According to r2SCAN+rVV10, MoO2Cl2 adsorbed on a full inhibitor layer of aniline (bound by aniline → aniline*; 1.3 per nm²) on clean Ir(111) surface (A = 1.59 nm² per cell) has a nearest-neighbor distance from the molecule's Cl to surface Ir of 2.49 angstrom, a nearest-neighbor distance from the molecule's O to surface Ir of 2.12 angstrom, a nearest-neighbor distance from the molecule's Mo to surface Ir of 2.38 angstrom, a height of the precursor Mo atom above the topmost heavy atom of the undisturbed layer of 0.1 angstrom and a q<sub>Bader</sub> of the adsorbed molecule of -0.83 e.